Computed values

DFT-r2SCAN gives Sr2Rh2Cu15 (R-3m) a computed E_gap of 0.0 eV. r²SCAN with independent particles and HSE06's gap predicts that Ruddlesden-Popper Ba2PbO4 (I4/mmm) (gap: HSE06, wavelength: 589, thickness: 500) has a variation of the optical absorption onset with polarisation of 0.01 eV, an abs. coeff. (589 nm) of 0.00 per μm, a photovoltaic efficiency limit for an absorber thickness of 500 nm of 3.6 % and an ion-clamped dielectric constant within the independent-particle approximation (IPA) of 4.39. Boltzmann equation in PET-OMat, on a structure that the potential relaxed and DFT didn't gives double perovskite Sm2CoMnO6 (temperature: 300) (remark: without scattering by spins) an isotropic average of the lattice thermal conductivity κ_l at 300 K from MLP-based BTE calculations of 4.89 W m-1 K-1, a BTE-calculated κ_latt in the direction of easiest heat flow at 300 K (ML interatomic potential) of 5.79 W m-1 K-1, a LTC in the most thermally resistive direction at 300 K from the phonon Boltzmann equation with MLIP force constants of 4.35 W m-1 K-1, a MLIP-based Boltzmann-transport lattice thermal conductivity anisotropy (highest/lowest direction) at 300 K of 1.33, a MLIP-BTE average κ_lat at 300 K with no isotope scattering of 4.94 W m-1 K-1 and a lattice contribution to the a-axis thermal conductivity at 300 K (MLFF + BTE) of 4.72 W m-1 K-1. the bands' velocities (r²SCAN, with PBEsol's spin-orbit correction) predicts that Hf3Ni4Ge4 (No. 71) has an ω_p (r2SCAN + SOC correction, if any) of 2.11 eV.